Compound, Space group, System, Functional, Remark, Result
As3La2Ni4Sb, "P-4m2, #115", "Pb_Sb, on 1 of 4 sublattice sites", HSE06, doubtful: it includes the strain energy of another functional's geometry, energy of substitution 1.12 eV
pyrite-type PdSe2, -, "Ga_Pd, on 1 of 8 sublattice sites", r²SCAN, -, density of states within about 0.4 eV of the Fermi energy 0.544 states/eV per atom
Ni2AuZn, -, "(100) film, about 8 Å thick (on the ordered crystal's own axes), with Ag for the outermost Au", PBEsol, "doubtful: the cells may differ in a second way, such as a distortion that only some of them made, so their differences needn't come from the stated change", vacuum work function 4.76 eV
MnSe4SiTl2(100) slab, "I-42m, #121", 7.9 Å thick, PBEsol, not the ground state, max. atomic spin moment ms 4.220 μB
Cd8S3Se5, "P3m1, #156", "neutral Va_Se (site 1 of 5), periodic cell with 48 atoms", PBEsol, -, theoretical widest gap in the density of states around EF 0.773 eV; theoretical gap between the highest occupied and lowest unoccupied levels 0.773 eV
Mo2Ta2W3, -, "(10-11) thin film, film thickness ~11 Å, plane indexed on the ordered lattice", r²SCAN, -, density of states within about 0.2 eV of the Fermi energy 0.667 states/eV per atom
Al4InPSb4(100) slab, "I-4, #82", 14.4 Å thick, WC, doubtful: it includes the strain energy of another functional's geometry, specific surface energy 0.94 J/m2
MgSe3Y2, "I4/mmm, #139", -, HSE12s, -, theoretical E_gap 0.00 eV